With r2SCAN+U, we obtain for MgFeAl6Si2O12(BO3)2 (Pmc2_1) a mean Bader basin volume (Mg) of 5.0 Å³, a mean Bader basin volume (Fe) of 11.5 Å³, a mean Bader basin volume (Al) of 3.3 Å³, a mean Bader basin volume (Si) of 2.8 Å³, a mean Bader basin volume (B) of 1.6 Å³ and a mean Bader basin volume (O) of 15.1 Å³.
With r2SCAN+rVV10, we obtain for Sr2InS4 (P-1) a mean Bader basin volume (Sr) of 18.9 Å³, a mean Bader basin volume (In) of 17.6 Å³ and a mean Bader basin volume (S) of 30.1 Å³.
Calculations on BaRuGe3 (I4mm) with DFT (r2SCAN) yield a mean Bader basin volume (Ba) of 24.1 Å³, a mean Bader basin volume (Ru) of 20.9 Å³ and a mean Bader basin volume (Ge) of 20.7 Å³.
Calculations on Sr5Zn2Sn (I4/mcm) with DFT (r2SCAN) yield a mean Bader basin volume (Sr) of 26.0 Å³, a mean Bader basin volume (Zn) of 43.5 Å³ and a mean Bader basin volume (Sn) of 70.2 Å³.
Calculations on Mg2InGa2 (P4/mbm) with DFT (r2SCAN) yield a mean Bader basin volume (Mg) of 6.9 Å³, a mean Bader basin volume (In) of 29.2 Å³ and a mean Bader basin volume (Ga) of 28.9 Å³.
With r2SCAN+rVV10, we obtain for CdOsBr6 (C2/m) a mean Bader basin volume (Cd) of 17.8 Å³, a mean Bader basin volume (Os) of 15.4 Å³ and a mean Bader basin volume (Br) of 32.8 Å³.
Calculations on Tl2NiPu3O12 (P-1) with r2SCAN+U yield a mean Bader basin volume (Tl) of 34.7 Å³, a mean Bader basin volume (Ni) of 8.4 Å³, a mean Bader basin volume (Pu) of 13.6 Å³ and a mean Bader basin volume (O) of 15.2 Å³.
With r2SCAN+rVV10, we obtain for KTl2InBr6 (R-3) a mean Bader basin volume (K) of 21.6 Å³, a mean Bader basin volume (Tl) of 35.9 Å³, a mean Bader basin volume (In) of 14.9 Å³ and a mean Bader basin volume (Br) of 39.5 Å³.
With DFT (r2SCAN), we obtain for Cu4Ag3Au2 (C2/m) a mean Bader basin volume (Cu) of 11.9 Å³, a mean Bader basin volume (Ag) of 15.8 Å³ and a mean Bader basin volume (Au) of 19.1 Å³.
With DFT (r2SCAN), we obtain for Tl3(SO4)F (P-43m) a mean Bader basin volume (Tl) of 29.7 Å³, a mean Bader basin volume (S) of 3.7 Å³, a mean Bader basin volume (O) of 16.6 Å³ and a mean Bader basin volume (F) of 14.9 Å³.
With r2SCAN+rVV10, we obtain for Rb4MgBr6 (R-3c) a mean Bader basin volume (Rb) of 28.4 Å³, a mean Bader basin volume (Mg) of 6.1 Å³ and a mean Bader basin volume (Br) of 41.7 Å³.
Calculations on V12RuGa3 (Pmmm) with DFT (r2SCAN) yield a mean Bader basin volume (V) of 11.9 Å³, a mean Bader basin volume (Ru) of 20.4 Å³ and a mean Bader basin volume (Ga) of 17.1 Å³.
Calculations on Y2NiPd (P2_1/m) with DFT (r2SCAN) yield a mean Bader basin volume (Y) of 16.5 Å³, a mean Bader basin volume (Ni) of 23.7 Å³ and a mean Bader basin volume (Pd) of 28.1 Å³.
Calculations on Ti3Ni4As4 (Pm) with DFT (r2SCAN) yield a mean Bader basin volume (Ti) of 10.1 Å³, a mean Bader basin volume (Ni) of 12.5 Å³ and a mean Bader basin volume (As) of 19.7 Å³.
Calculations on CmSiBO5 (P3_1) with DFT (r2SCAN) yield a mean Bader basin volume (Cm) of 16.7 Å³, a mean Bader basin volume (Si) of 2.8 Å³, a mean Bader basin volume (B) of 1.1 Å³ and a mean Bader basin volume (O) of 13.6 Å³.
With DFT (r2SCAN), we obtain for TaV4Mo5 (P4/mmm) a mean Bader basin volume (Ta) of 15.0 Å³, a mean Bader basin volume (V) of 10.9 Å³ and a mean Bader basin volume (Mo) of 17.9 Å³.
Calculations on C6HCl6N (Pbcm) with r2SCAN+rVV10 yield a mean Bader basin volume (C) of 8.6 Å³, a mean Bader basin volume (H) of 4.8 Å³, a mean Bader basin volume (N) of 15.3 Å³ and a mean Bader basin volume (Cl) of 28.3 Å³.
Calculations on MnPd3 (I4/mmm) with DFT (r2SCAN) yield a mean Bader basin volume (Mn) of 10.9 Å³ and a mean Bader basin volume (Pd) of 16.2 Å³.
With r2SCAN+rVV10, we obtain for RbLi2ScSb2 (P-3m1) a mean Bader basin volume (Rb) of 31.7 Å³, a mean Bader basin volume (Li) of 3.8 Å³, a mean Bader basin volume (Sc) of 13.4 Å³ and a mean Bader basin volume (Sb) of 53.6 Å³.
Calculations on SrCaIrAl (R3m) with r2SCAN+rVV10 yield a mean Bader basin volume (Sr) of 29.8 Å³, a mean Bader basin volume (Ca) of 30.3 Å³, a mean Bader basin volume (Ir) of 48.4 Å³ and a mean Bader basin volume (Al) of 12.8 Å³.
Calculations on Y4PtPTe2 (P2/m) with r2SCAN+rVV10 yield a mean Bader basin volume (Y) of 15.9 Å³, a mean Bader basin volume (Pt) of 35.4 Å³, a mean Bader basin volume (P) of 31.9 Å³ and a mean Bader basin volume (Te) of 40.0 Å³.
Calculations on Ba2MnPuSe5 (Cmc2_1) with r2SCAN+rVV10 yield a mean Bader basin volume (Ba) of 27.0 Å³, a mean Bader basin volume (Mn) of 14.4 Å³, a mean Bader basin volume (Pu) of 20.5 Å³ and a mean Bader basin volume (Se) of 34.8 Å³.
Calculations on Ni4AlGe3 (Cm) with DFT (r2SCAN) yield a mean Bader basin volume (Ni) of 13.1 Å³, a mean Bader basin volume (Al) of 6.7 Å³ and a mean Bader basin volume (Ge) of 15.4 Å³.
With r2SCAN+U, we obtain for Li2CeYF8 (I-4) a mean Bader basin volume (Li) of 3.1 Å³, a mean Bader basin volume (Ce) of 16.7 Å³, a mean Bader basin volume (Y) of 11.7 Å³ and a mean Bader basin volume (F) of 14.7 Å³.